optPBE-vdW run on (110)-oriented Co2PtCu2 surface (Immm, no. 71), 8.4 Å thin film finished: average DOS within approximately ±0.2 eV of the Fermi level = 0.968 states/eV per atom, DOS spin polarization near E_F = -62.41 %, highest spin moment of any atom = 1.734 μB
PBEsol run on HfTi4N5 (Immm, no. 71) (remark: without LO-TO splitting) finished: highest Γ-point phonon frequency = 616 cm^-1
LDA run on CuBiSeTe (R-3m), sheet, 1 layer finished: electron affinity χ = 4.82 eV
HISS run on Nb5AlSn2 (I4/mcm), (101) surface, 4.6 Å film finished: calculated electronic band gap = 0.00 eV
HSE06 run on LuAgSn (P-62m, no. 189) finished: average DOS within approximately ±0.4 eV of the Fermi level = 0.123 states/eV per atom
r2SCAN+SOC run on PtAu5Zn2 (R-3m, no. 166), dopants far apart (remark: doubtful: it includes the strain energy of another functional's geometry) finished: energy change ΔE on forming the pair from isolated defects = -0.177 eV
r²SCAN run on PtAgO2 (P2/m, no. 10), silver-site cadmium (Cd(Ag)) (site 2 of 2), site fraction 1/6 finished: unit-cell edge length a = 6.203 Å, b-axis lattice constant = 3.102 Å, c-axis lattice parameter = 6.334 Å, mean dopant-site bond length (CN = 2) = 2.144 Å, ΔV_atom/V_atom = 0.204 %
HSE06 run on cotunnite PbCl2 (Pnma), (001) surface, 10.0 Å film finished: valence band maximum below the vacuum level = 7.80 eV